[LDA] Ca3SiO (space group Imma), hydrogen on the oxygen site (H_O), 1 of 6 replaced (remark: doubtful: it includes the strain energy of another functional's geometry): energy of substitution = 6.58 eV
[SCAN+rVV10] Cs3PtH5 (space group P4/mbm), potassium on the cesium site (K_Cs) (14-fold site), 1 of 12 replaced: energy of substitution = 0.37 eV
[PBEsol] Cs2PtH4 (space group P42/mnm), silver on the platinum site (Ag_Pt), 1 of 4 replaced: energy of substitution = 2.88 eV
[r2SCAN] Pt4Pd5In4 (space group P-1), zinc on the indium site (Zn_In), 1 of 8 replaced: energy of substitution = 0.20 eV
[PET-OMat-S (machine-learned potential)] Hg3SeTe2 (space group P3m1), iodine on the tellurium site (I_Te) (site 3 of 4), 1 of 16 replaced: energy of substitution = -0.38 eV
[r2SCAN] FeRhPdZn (space group F-43m), manganese on the iron site (Mn_Fe), 1 of 8 replaced: energy of substitution = -0.82 eV
[r2SCAN] Pt8Ga (space group I4/mmm), silver on the platinum site (Ag_Pt) (next to 2 Ga and 10 Pt), 1 of 24 replaced: energy of substitution = 0.24 eV
[r2SCAN+rVV10] MnFeCo2Ni4 (space group P-4m2), palladium on the nickel site (Pd_Ni) (next to 4 Co, 2 Fe, 2 Mn and 4 Ni), 1 of 16 replaced: energy of substitution = 0.15 eV